Computed values

crystal	symmetry	functional	volume [Å³/atom]
Mg3Ti2	R-3m	TM	20